Calculated properties

[GFN1-xTB (tight binding)] B3P2As [#119], uniaxially strained by -0.5% along [100]: calculated energy band gap = 1.7 eV